DFT results

Task: estimate the r²SCAN+rVV10 on rev-vdW-DF2 geometries result for an ordered monolayer of the alcohol C10H5F17O (R-OH → RO* + H*, R = 1H,1H,2H,2H-perfluorodecyl, H* on a surface anion) on bare rutile TiO2(110) (3.49 molecules per nm², 2 per cell) (remark: not checked against measurements; sensitive to the slab's thickness; protons moved, so the layer isn't quite the equation's product).
Answer: monolayer formation energy per molecule from the uncoated substrate and the vapor (negative values favorable) -2.12 eV

Task: estimate the r²SCAN molecular dynamics result for one impact of a neutral 50 eV Ar atom on bare Si(100), with buckled dimers (p(2×2)) (incident at 55° from the normal, on a line that passes 1.52 Å from Si 0.7 Å below the top and 1.34 Å from Si 1.4 Å below the top, slab at 0 K, depths below the host's highest atom, negative above it) (remark: one trajectory, not a mean).
Answer: ΔPE at 0.8 fs 0.01 eV, ΔPE at 5 fs 0.05 eV, ΔPE at 9.2 fs 0.10 eV, ΔPE at 13.4 fs 0.12 eV, ΔPE at 17.6 fs 0.12 eV and ΔPE at 21.8 fs 0.24 eV

Q: What does rev-vdW-DF2 give for an ordered monolayer of the thiol C10H5F17S (R-SH → RS* + ½ H2, R = 1H,1H,2H,2H-perfluorodecyl) on bare Ir(111) surface (2.24 molecules/nm², 1 per cell) (remark: this kind of calculation missed its lab check; such changes were mostly too negative)?
A: The ΔWF upon coating is -0.50 eV.

Q: What does r²SCAN give for an H atom (neighbours Zn at 1.61 Å (which has 3 O), Zn at 1.76 Å (4 O); nearest O at 2.60 and 2.71 Å) at interstitial H (charge -1; as H on metal; nearest metals Zn at 1.6 Å, Zn at 1.8 Å, Zn at 3.1 Å, Zn at 3.2 Å and Ga at 3.3 Å) in amorphous Ga-Zn oxide (Ga:Zn = 1:5) (remark: such values missed their lab check, which had only other elements; a learned potential made the glass; usually not the lowest form at this charge)?
A: The ²H C_Q is 0.090 MHz and the EFG tensor asymmetry is 0.02.

Q: What does LDA on r²SCAN+rVV10 geometries give for (001)-oriented polar orthorhombic HfO2 (space group Pca2_1) between short-circuited oxygen-terminated IrO2(100) electrodes (8 cation planes thick, rutile IrO2 strained to fit the film, abrupt single-domain model, polarization counted from cubic fluorite, polarized from bottom to top, with one O moved from the film's outermost layer into the electrode at the top interface, one per 79 Å², neutral cell) (remark: the same calculation in r2SCAN+rVV10 missed its lab check; the electrode is strained by up to 5.1%; the film became distorted at an interface)?
A: The reaction energy for oxygen transfer from the film into the electrode is 6.07 eV.

Task: estimate the r²SCAN+rVV10 on rescaled r²SCAN geometries result for one F atom captured by the Ti monovacancy in cubic RuTi (Pm-3m) (remark: not checked against measurements).
Answer: log10 of the vacancy-to-host-atom ratio at which half of the fluorine is trapped at 100 °C -32.9, log10 of the vacancy-to-host-atom ratio at which half of the fluorine is trapped at 400 °C -18.6 and log10 of the vacancy-to-host-atom ratio at which half of the fluorine is trapped at 800 °C -12.0

Q: What does ωB97M-V/SMD//B3LYP-D4 give for aqueous-phase Si–N bond cleavage by H2O in the silicon nitride model cluster Si(NH2)2(OH)-NHSiH3 (in pure water, 4 extra waters treated explicitly, associative pathway other than the most favorable one found) (remark: this method missed its lab check; ωB97M-V's Si-N barriers are far below those from measured etch rates)?
A: The Gibbs free energy barrier at 25 °C (largest rise from the reactants or any preceding minimum) is 58.4 kJ/mol.

Q: What does harmonic transition-state theory on RPBE//rev-vdW-DF2 give for PFO* dissociation to PF* + O* at the (111) surface of platinum?
A: The log10 of the forward rate constant in s⁻¹ at 200 °C is -8.9, the log10 of the forward rate constant in s⁻¹ at 300 °C is -5.1, the log10 of the forward rate constant in s⁻¹ at 400 °C is -2.4 and the log10 kb (s⁻¹ per site, unit coverages) at 300 °C is 2.7.

Task: estimate the DD-PBE0 on HSE06 geometries result for a Sc–Ta defect pair (Sc_{Hf}–Ta_{Hf}) in orthorhombic HfO2 (Pca2_1) (charge +1, spin 1/2, about C1 symmetry, nucleus: Sc with 7 O at 2.10 to 2.30 Å, part of the defect, 2.15 Å from the atom with the most spin) (remark: not checked against measurements; the electron may be partly the host's own).
Answer: nuclear quadrupole coupling constant of ⁴⁵Sc -18.0 MHz

Task: estimate the DD-PBE0 on HSE06 geometries result for a Hf–Hf defect pair (Hf_{Ge}–Hf_{Ge}) in alpha-quartz GeO2 (P3_121) (charge +1, spin 1/2, about C1 symmetry, nucleus: Hf with 4 O at 1.91 to 2.09 Å, part of the defect, 2.09 Å from the atom with the most spin) (remark: a lower, rearranged state exists).
Answer: net unpaired spin inside the atomic Voronoi polyhedron -0.005 electrons

Task: estimate the LDA result for a (001) superlattice of perovskite SrZrO3 and BaZrO3 (1 and 1 cation planes in turn, stress-free) (remark: not checked against measurements).
Answer: formation energy relative to 0.5 perovskite SrZrO3 + 0.5 perovskite BaZrO3 52.3 meV per formula unit

Task: estimate the HSE06//r²SCAN+rVV10 result for the reaction HCl(g) → HCl(surface, split or whole) on initially bare tetragonal SrTiO3(001), SrO-ended, after adsorbing 5.0 HCl per nm² (1.21 nm² cell) (remark: not checked against measurements; a rebuilt layer, which a real surface needn't reach).
Answer: ΔEr averaged over coverage from 0 to this value -2.06 eV and ΔEr averaged over the coverage interval starting at 2.5 nm⁻² and ending at this coverage -1.80 eV

Q: What does harmonic transition-state theory on rev-vdW-DF2 give for the reaction Ni(tmeda)* → Ni* + tmeda* on Si-terminated NiSi2(111) precovered with 15.6 Ni per nm² (1.15 nm² cell, tmeda: tetramethylethylenediamine) (remark: this method missed its lab check on clean surfaces' barriers; the barrier may be too high, as the path starts above the reactants' lowest state; the saddle has no imaginary mode on a rigid slab; the program warned about an electronic state)?
A: The log10 of the forward rate constant in s⁻¹ at 200 °C is 5.2, the log10 of the forward rate constant in s⁻¹ at 300 °C is 6.3, the log10 of the forward rate constant in s⁻¹ at 400 °C is 7.1 and the log10 kb (s⁻¹ per site, unit coverages) at 300 °C is 6.6.

Task: estimate the DD-PBE0 on HSE06 geometries result for C on Si's site next to vanadium (V, which isn't a vacancy) on Si's site in 4H-SiC (P63mc) (4H polytype, charge -1, spin 1, on the quasi-cubic site of Si and the quasi-cubic site of Si, about C1 symmetry, nucleus: C with 4 C at 1.61 to 1.68 Å, part of the defect, 3.06 Å from the atom with the most spin).
Answer: A_iso(¹³C) 17.6 MHz, dipolar part of the ¹³C hyperfine interaction, (A∥ − A_iso)/2 1.08 MHz and net unpaired spin inside the atomic Voronoi polyhedron 0.017 electrons

Task: estimate the PBE0-D3(BJ)//ωB97X-D3(BJ) result for the gas-phase dissociative ionization e⁻ + Si(OMe)3(acac) → Si(OMe)3 + acac⁺ (rearranged) + 2 e⁻ (acac: acetylacetonato) (remark: not checked against measurements).
Answer: thermochemical onset at 0 K 12.58 eV

Task: estimate the HSE result for a Mg–N defect pair (Mg_{Al}–N_{O}) in theta-Al2O3 (charge +1, spin 1/2, on the O site with 3 Al at a mean 1.83 Å and the Al site with 6 O at a mean 1.93 Å, about C1 symmetry, nucleus: O with 1 N at 1.38 Å and 2 Al at 1.86 to 2.23 Å, 1.38 Å from the atom with the most spin).
Answer: oxygen-17 hyperfine interaction tensor eigenvalue closest to zero 12.0 MHz, intermediate-magnitude principal value of the ¹⁷O hyperfine tensor 14.4 MHz, ¹⁷O principal hyperfine coupling constant (largest in magnitude) -94.7 MHz and A_iso^core(¹⁷O) 28.2 MHz

Q: What does ωB97X-D3(BJ) give for the gas-phase ligand exchange AlH(C2H5)2 + SiH4 → AlH2(C2H5) + SiH3CH2CH3?
A: The 298 K reaction entropy at 1 bar is 22.1 J/(mol K) and the ZPE contribution to the enthalpy of reaction is 1.8 kJ/mol.

Task: estimate the r²SCAN+rVV10 with HSE06 band edges result for Au on Zn's site in MgZnSe2 (P-4m2) (an ordered alloy) (remark: this method missed its lab check).
Answer: upper limit of the stable charge-state range 1 e and minimum stable charge q_min -1 e

Q: What does transition-state theory with Eckart tunneling on r²SCAN-D4//ωB97X-D3(BJ) give for the gas-phase abstraction reaction (EtCp)Rh(CO)2 + CH3 → Rh(cyclo[C(CHCH3)CHCHCHCH])(CO)2 + CH4 (remark: not checked against measurements)?
A: The log₁₀ of the rate coefficient in cm³ molecule⁻¹ s⁻¹ at 100 °C in the high-pressure limit is -15.6, the log₁₀ of the rate coefficient in cm³ molecule⁻¹ s⁻¹ at 200 °C in the high-pressure limit is -15.1, the log₁₀ of the rate coefficient in cm³ molecule⁻¹ s⁻¹ at 300 °C in the high-pressure limit is -14.8 and the log₁₀ of the rate coefficient in cm³ molecule⁻¹ s⁻¹ at 400 °C in the high-pressure limit is -14.5.

Task: estimate the r²SCAN-D4/SMD//B3LYP-D4 result for the aqueous cleavage of the Si-N bond of Si(SiH3)2(NH2)-NHSiH3 (a cluster model of silicon-rich nitride) by HF2⁻ (3 further explicit waters, etchant at 1 mol/L, an alternative to the lowest path found, associative path) (remark: this method missed its lab check; ωB97M-V's Si-N barriers are far below those from measured etch rates).
Answer: Gibbs free energy barrier at 25 °C (largest rise from the reactants or any preceding minimum) 54.5 kJ/mol

Task: estimate the HSE06 on r²SCAN geometries result for a Ga atom (neighbours O at 1.82, 1.89 and 1.93 Å; nearest metal Zn at 2.72 Å; 2.33 Å from the defect) with the most spin in its sphere at an O vacancy holding one H (charge 0; as H on metal; the missing O was bonded to 1 In, 2 Ga and 1 Zn; nearest metals Zn at 1.7 Å, Ga at 1.9 Å, Ga at 2.3 Å, In at 2.7 Å and Ga at 3.2 Å) in amorphous In-Ga-Zn oxide (In:Ga:Zn = 1:3:6) (remark: a learned potential made the glass; it may ionize in a larger cell; this form is never the stable one in HSE06).
Answer: integrated s spin density within the atom's PAW sphere 0.119 electrons, p-projected spin density integrated over the atomic PAW sphere 0.095 electrons and net spin of d character in the atom's projector augmented-wave sphere 0.016 electrons

Task: estimate the HSE result for the Ni interstitial (Ni_{i}) in rhombohedral YOF (chemical potentials referenced to the elemental phases) (remark: a lower state may be missing; a hybrid suits this metal reservoir poorly; not checked against measurements).
Answer: defect formation energy at mid-gap 2.67 eV, thermodynamically stable charge state at EF = E_VBM + Eg/2 1 e, formation energy in the +4 charge state with the Fermi level at the valence band maximum -4.14 eV, formation energy in the +3 charge state with the Fermi level at the valence band maximum -3.96 eV, formation energy in the +2 charge state with the Fermi level at the valence band maximum -3.34 eV and formation energy in the +1 charge state with the Fermi level at the valence band maximum -0.65 eV

Task: estimate the harmonic transition-state theory on r²SCAN+rVV10//rev-vdW-DF2 result for the reaction Rh(acac)(cod)* + O* → Rh(acac)* + cyclo[CH(O)CH2CH2CHCHCH2CH2CH]* on Rh(211) precovered with 7.9 O per nm² (1.78 nm² cell, acac: acetylacetonate, cod: 1,5-cyclooctadiene) (remark: the same calculation in rev-vdW-DF2 missed its lab check on clean surfaces' barriers; the surface itself rearranges; the layer rearranges into a higher form than its reference, and a lower one may exist; the barrier may be too high, as the path starts above the reactants' lowest state; the barrier may be too low, as DFT didn't follow the whole path; a lower path may have been missed; DFT didn't follow the whole path; the slab's lower magnetic state isn't used; may be too fast, as any rise to the separated fragments isn't counted).
Answer: log10 of the site-normalized forward rate constant in s⁻¹ at unit coverages, 200 °C -19.2, log10 of the site-normalized forward rate constant in s⁻¹ at unit coverages, 300 °C -13.5 and log10 of the site-normalized forward rate constant in s⁻¹ at unit coverages, 400 °C -9.5

Task: estimate the HSE result for self-trapped holes (a peroxide at charge +2) in amorphous In-Ga-Zn oxide (In:Ga:Zn = 2:3:1) (spread over atoms within a few Å of an O site at the valence-band edge, originally coordinated by Ga at 1.86 Å, Zn at 1.88 Å and In at 2.06 Å, Fermi level at the CBM, relative to the defect-free film) (remark: a learned potential made the glass; not checked against measurements, and a related check on crystals missed; one site in one model).
Answer: formation energy in charge state +2 3.41 eV

Q: What does HSE give for free-standing 2H-MoS2 ML with Y at one Mo site and an H atom adsorbed beside it (remark: the same atoms are lower as another defect; a lower bound, as the guest's own compounds aren't counted; not checked against measurements)?
A: The Mo-rich formation energy of the neutral defect, with Y and H chemical potentials set by hcp Y and gaseous H2 is 1.43 eV and the S-rich formation energy of the neutral defect, with Y and H chemical potentials set by hcp Y and gaseous H2 is -1.50 eV.

Task: estimate the r²SCAN ΔSCF on r²SCAN+rVV10 geometries result for a surface Ti atom (bonded to H and 5 N; level with the adsorbate-free surface's top heavy atom) beside the adsorbed product of the step H2O → OH* + H* (H2O dissociates at a bond to H) on clean TiN(100) slab (surface concentration Γ = 0.86 nm⁻²) (remark: its lab check passed, but had no case like this; its calibration, in a metal, may not carry over; the product may have lower forms).
Answer: Ti 2p3/2 BE (vs. EF, one-point calibration to experiment) 454.98 eV

Task: estimate the GGA-PBEsol result for polar orthorhombic (Pca21) Hf0.5Zr0.5O2 with Mg on 6.25% of the cation sites and compensating vacancies on 3.12% of the O sites ((111) epitaxial film, biaxial strain of +2%, alloy modelled by one Hf15Zr15Mg2O62 SQS, spatially uniform switching where the spacer layers turn polar and the polar layers turn into spacers) (remark: not checked against measurements).
Answer: transition-state energy for polarization switching, relative to the initial polar state 37.5 meV per formula unit, energy difference between the reversed and initial states at fixed dopant positions 29.2 meV per formula unit and switched charge density along c divided by two (Ps) 41.3 μC cm⁻²

Task: estimate the r²SCAN ΔSCF on r²SCAN+rVV10 geometries result for a C atom (in a molecule with no bond to the surface; bonded to 3 H and N; one of 2 alike) of intact adsorbed Me2NNH2 on α-cristobalite SiO2(101) with 4.9 single silanols per nm² (coverage 0.61 per nm²) (remark: its lab check passed, but had no case like this).
Answer: EB(C 1s) (adsorbate-free surface E_vac = 0, calibrated to one experimental line) 291.92 eV

Task: estimate the GGA-PBEsol result for polar orthorhombic (Pca21) Hf0.5Zr0.5O2 with Ti on 12.5% of the cation sites (clamped to the polar phase's (111) plane at 0% biaxial strain, in its own lowest orientation, one quasi-random Hf14Zr14Ti4O64 cell) (remark: not checked against measurements).
Answer: energy referenced to the polar Pca21 film 0.0 meV per formula unit

Task: estimate the LAK on r²SCAN+rVV10 geometries result for 2H-MoS2 (P63/mmc) with Hf on 4.17% of the Mo sites (7.7×10²⁰ cm⁻³) (bulk layered crystal, periodic array of neutral dopants, at the undoped r2SCAN+rVV10 lattice, no spin-orbit coupling) (remark: not checked against measurements; its carriers just fill a band of the ordered array, and might be free in a random alloy).
Answer: ΔEV on doping (host-core aligned) 0.125 eV, Bloch character retained by the valence band edge 87 %, Hf character at the top of the valence band 2.4 %, dopant-induced CB edge shift (host-core reference) 0.043 eV, remaining spectral weight at the bottom of the conduction band 94 % and Hf character of the CBM 0.3 %

Task: estimate the PBE0-D3(BJ) on r²SCAN+rVV10 geometries result for one Ne atom in amorphous InGaZnO4 (at one cell's bottleneck, in a ring of 2 Ga, 2 In, 1 Zn and 5 O atoms, centred 1.79 Å from the nearest atom of the undisturbed glass, closest contact Ne to O 2.31 Å) (remark: not checked against measurements; a learned potential made the glass; bonds of the glass change).
Answer: activation energy of permeability (peak of the lowest-barrier path across the glass, gas-phase reference) 2.29 eV and energy barrier for diffusion along the easiest path through the glass (highest point minus lowest-energy site) 1.67 eV

Q: What does HSE give for interstitial H in amorphous Sn-Zn oxide (Sn:Zn = 1:2) (154-atom sample no. 4, Fermi level at the conduction band minimum, against ½H2) (remark: a learned potential made the glass; the activation energy is too high, to judge by measurements on In-Ga-Zn oxides)?
A: The formation energy of the most stable site plus percolation barrier for migration, charge +1 is -0.04 eV.